Q: What does LDA give for the (11-20) surface of NaNbO3 in R3c (8.2 Å film)?
A: The ionization potential (IP) is 7.22 eV.